amorphous SiO2 with a surface OH density of 4.1 nm⁻², C atom (in C3H7ClSi; bonded to 2 H, C and Si) of the adsorbed product of the step O-H* + O-Si(nPr)Cl2* → (O)2Si(nPr)Cl* + HCl (earlier: Si(nPr)Cl3 binds at O-H and loses Cl as HCl), θ = 0.69 nm⁻² by PBEsol ΔSCF on r²SCAN+rVV10 geometries (remark: its lab check passed, but had no case like this; one small patch, and a learned potential made the glass; the surface is metastable, as it has a lower form; the product may have lower forms) -> C 1s binding energy (referenced to the vacuum level of the adsorbate-free surface, calibrated to one measured line) 290.27 eV